First-principles data

We ran RPA@r²SCAN on W2TiTa (No. 225) and found that its formation energy is 0.03 eV/atom.
We ran DSH on YbTlF3 (No. 221) (remark: 4f levels left out) and found that its calculated band gap is 7.18 eV.